compound  symmetry  theory  result
LiAgHfTe3  P21/m  r²SCAN+rVV10  electrons per atom (filled shells, Ag 4d) 9.8; band centre from the valence band top (filled shells, Ag 4d) -4.83 eV; electrons per atom (filled shells, Hf 5d) 2.8; electrons per atom (filled shells, Te 5s) 1.8; band centre from the valence band top (filled shells, Te 5s) -11.25 eV; electrons per atom (filled shells, Te 5p) 4.6
KVOF4  No. 14  r²SCAN shifted to the HSE06 gap  onset of direct absorption at 1 per μm 5.47 eV; theoretical onset above band gap 0.03 eV; onset of direct absorption at 10 per μm 6.24 eV; direct absorption at 589 nm 0.00 per μm; efficiency of an ideal solar cell 0.5 μm thick by direct absorption 0.0 %